Calculations on ZrGaSi2 [I4/mmm] with PET-OMAD-S (machine-learned potential) yield a lowest zone-centre optic mode frequency (negative when imaginary) of 96.97 cm^-1.